C4H7BrINSe2 in Cc by r2SCAN → electron effective mass 6.74 m_e
B2S2O9 in C2, (001) plane strained biaxially by +1.5% by rev-vdW-DF2 → electron effective mass 0.68 m_e